{"formula": "gas-phase silyl group transfer between MoO₂Br₂ and SiH₂Cl₂ producing MoO₂(SiHCl₂)Br and HBr", "xc": "ωB97X-D3(BJ)", "activation entropy at 298 K and 1 bar (from separated reactants, singlet path) [J/(mol K)]": -157.4, "zero-point contribution to the activation enthalpy (from separated reactants, singlet path) [kJ/mol]": -6.8}
{"formula": "amorphous In-Ga-Zn oxide (In:Ga:Zn = 2:3:1)", "case": "O atom (neighbours Ga at 1.83 Å (which has 4 O), Ga at 1.84 Å (3 O), Zn at 1.96 Å (4 O); 2.39 Å from the defect) at an O vacancy (charge +1; the missing O was bonded to 2 In and 1 Ga; nearest metals Ga at 1.6 Å, In at 2.5 Å, In at 2.6 Å, Zn at 2.9 Å and Ga at 2.9 Å)", "xc": "DFT-r2SCAN", "remark": "not checked against measurements; a learned potential made the glass; this form is never the stable one in HSE06", "isotropic ¹⁷O hyperfine coupling [MHz]": -89.0, "principal ¹⁷O hyperfine value (smallest in size) [MHz]": -79.0, "principal ¹⁷O hyperfine value (middle in size) [MHz]": -80.0, "principal ¹⁷O hyperfine value (largest in size) [MHz]": -106}